First-principles data

ordered W0.5Mo0.5Te2, free-standing 2D crystal / revPBE / workfunction 4.25 eV